Computed values

crystal & space group & case & method & calculated VBM–CBM gap [eV] & observed \\
\hline
rhombohedral perovskite KNbO3 & - & - & WC & 2.29 & - \\
BaAlF6 & Fm-3m & - & TPSS & 0.00 & - \\
MgNb2Ni3 & P4/mmm & -0.8% biaxial strain in the (001) plane & MGGAC & 0.00 & - \\
InPtRhZn & Pmmm & - & r²SCAN+D3(BJ)-ATM & 0.00 & - \\
InSe3Y & R3c & - & r²SCAN+D3(BJ) & 1.43 & - \\
AlB8Mo2Ta & P6/mmm & - & r2SCAN & 0.00 & - \\
ScInZnSe3 & Cmcm & +1% biaxial strain in the (010) plane & r²SCANh & 1.93 & - \\
Ga5InSe3Te3 & Cm & uniaxially strained by +1% along [010] & r²SCAN+D3(BJ) & 1.24 & - \\
ordered Hg0.125Zn0.875S0.75Te0.25 & P3m1 & biaxially strained by +1% in the (0001) plane & r²SCAN+SOC & 0.23 & - \\
AuPdRhZr & Pmmm & uniaxially strained by -0.8% along [010] & HSE06 & 0.00 & - \\
C2NbSc & R-3m & in the TiNbC2 lattice & PBEsol+DMFT & 0.00 & - \\
BeO & P42/mnm & - & PBEsol+D3(BJ) & 7.31 & BeO (P63mc): band gap = 10.6 eV \\
BeMg3Te4 & Cm & - & HSE06 & 3.11 & - \\
CeFeGe3 & I4mm & +2% uniaxial strain along [001], other dimensions held & PBEsol & 0.00 & unstrained CeFeGe3 (BaNiSn3 type, I4mm): band gap = 0 eV (a metal, no gap) \\
RhNiSi2 & P4mm & - & HSE06 & 0.00 & - \\
AlPSi & R3m & - & HSE06 & 1.77 & - \\